First-principles data

RbKSn2O3 (R-3m, rhombohedral) | HSE06 (remark: doubtful: it includes the strain energy of another functional's geometry) | ΔH_mix relative to K2Sn2O3 (R-3m) and Rb2Sn2O3 (R-3m) 5.552 meV atom⁻¹